We ran ωB97X on MgZnSe2 in No. 166 (-3.6% biaxial strain in the (10-10) plane, other dimensions held) and found that its calculated band gap is 5.51 eV.

We ran evGW0@r2SCAN on In2GaSbAs2 in No. 44 and found that its calculated band gap is 0.54 eV.

We ran r2SCAN+rVV10 on YScAg2S4 in Cmm2 and found that its calculated band gap is 1.24 eV.

We ran r2SCAN-L on Ta4Ti2C3 in No. 156 and found that its calculated band gap is 0.00 eV.